{"compound": "BiCrSe3", "space_group": "No. 11", "method": "r2SCAN+rVV10 shifted to the HSE06 gap", "n(589 nm) at 14° from c": 3.53, "refractive index at 589 nm in a direction 13° from the a axis": 4.11, "n (E ∥ b, λ = 589 nm)": 4.42}